Simulation summary

[r2SCAN] La12Co5Ge (space group Immm): largest sphere-integrated spin magnetic moment = 1.55 μB
[r2SCAN+U] Rb4YNp3O12 (space group I4/mmm): magnetization M = 0.00 Bohr magnetons per atom